Calculated properties

formula; space group; experimental value; functional; remark; static dielectric constant
tetragonal Nb2RuPdSn2; I-42d; -; r2SCAN; -; 35.0
monoclinic LiSr2ReN4; P2_1/m; -; r2SCAN; -; 13.1
orthorhombic Ba(BF4)F; Pmn2_1; -; r2SCAN; has imaginary modes; 6.9
rhombohedral BaPbF6; R-3; -; r2SCAN; -; 9.7
LiFeSi2O6 pyroxene; C2/c; -; r²SCAN+U and HSE06; -; 9.4
Gd5V2O12; C2; -; r²SCAN+U and HSE06; -; 18.4
NiF3; R-3; -; PBEsol+U; -; 6.8
monoclinic Ba3AgNb2O9; C2/m; -; r²SCAN and HSE06; -; 66.1
monoclinic Ca(H2PO2)2; C2/c; -; r²SCAN and r²SCAN+rVV10; -; 5.0
NbS3-I; -; -; r²SCAN and r²SCAN+rVV10; -; 10.4
triclinic Bi4MgO8; P1; -; r2SCAN; -; 23.4
monoclinic SiTe; Cm; -; r²SCAN and r²SCAN+rVV10; -; 12.5
ZrNb3O6; R-3; -; r2SCAN; -; 14.1
rhombohedral CaTi(SO4)3; R3c; -; r2SCAN; -; 12.7
ThP2S6; P42/m; -; r²SCAN and r²SCAN+rVV10; -; 8.0
ScV2O6; Cm; -; r²SCAN+U and HSE06; -; 78.2
Sr2BiGaS5; Cmc21; -; r²SCAN and r²SCAN+rVV10; -; 20.2
monoclinic YMoO4; C2/c; -; PBEsol+U; -; 20.1
monoclinic YPO4; P2_1/c; YPO4 (xenotime, I41/amd): static permittivity 8.1 (natural mineral); r2SCAN; -; 11.7
Bi2OS2; Cmc21; -; r2SCAN; -; 65.0
Zn2GeSe4; I-4; -; r2SCAN; -; 10.2
orthorhombic RuSeS; Pmn2_1; -; r2SCAN; -; 19.9
monoclinic Li3Ba2TaN4; C2/c; -; r2SCAN; -; 17.3
tetragonal LiZnPS4; I-4; -; r2SCAN; -; 7.2
monoclinic Na2Er2B2TeO10; P2_1/c; -; r2SCAN; -; 9.5
MgTiRhGa; F-43m; -; r2SCAN; -; 38.1
orthorhombic Ba4InTaO8; Cmmm; -; r2SCAN; -; 24.1
trigonal BaBiRuO6; P312; -; r²SCAN and HSE06; -; 15.1
RbAuO; I4/mmm; -; r2SCAN; -; 6.4
tetragonal BaNd2ZnO5; I4/mcm; static permittivity 22.6 (ceramic, at 8.9 GHz); r2SCAN; -; 24.3
tetragonal Cs2YbCl4; I4/mmm; -; r²SCAN and r²SCAN+rVV10; -; 7.5
monoclinic Ba3P14; P2_1/c; -; r2SCAN; -; 12.4